With r2SCAN meta-GGA, we obtain for hexagonal Ti₂RhC (#194) a formation energy from the elements of -0.85 eV per atom.